Simulation summary

Calculations on interstitial O at the asymmetric 35.4° grain boundary (1 -4 1)/(-11 -4 5) (Σ27) in fcc Cu (site ranked 83 of 91 from the most stable by a learned potential, 1.23 solute atoms per nm²) with PBEsol (remark: not checked against measurements) yield a segregation energy from its most stable site in bulk Cu (negative if bound) of -0.26 eV.